First-principles data

At the hybrid DFT (HSE06) level, ZnGeS3 in R-3, no. 148 shows a calculated VBM–CBM gap of 1.99 eV.